Calculated properties

At the r2SCAN level, an O atom (bonded to 2 In and 1 Ga; to 3 In and 1 Ga without the defect; 2.88 Å from the defect) at interstitial H (charge -1; as a hydroxyl; nearest metals Zn at 2.4 Å, Ga at 2.4 Å, Ga at 2.5 Å, Ga at 2.6 Å and In at 2.7 Å) in InGaZnO₄ (amorphous, low density, 5.53 g/cm³) (remark: such values missed their lab check; a learned potential made the glass; metals trap two of the electrons, and in HSE06 such forms are almost never as stable as charge +1; includes a lasting rearrangement of the glass) shows a quadrupole coupling C_Q of ¹⁷O of 4.24 MHz and a field-gradient asymmetry η of 0.18.